r2SCAN+rVV10 predicts that the etch step (*Si)2CCl2 + HCl(g) → (*Si)CHCl2 + *SiCl (HCl breaking the C-Si back bond; once the site has reacted with 1 Cl2; C in place of the reacting Si atom) on Cl/Si(100)-(2×1) with Cl-Si-Si-Cl dimers (cell area 1.18 nm²) (remark: includes the strain of a crowded layer) has a zero-point correction to the activation barrier (from the adsorbed state) of -0.05 eV, a zero-point correction to the transition-state energy (relative to the separated reactants) of -0.04 eV, a zero-point correction to the adsorption energy before reaction of 0.01 eV and a zero-point correction to the reaction energy (from the separated reactants to the product) of 0.19 eV.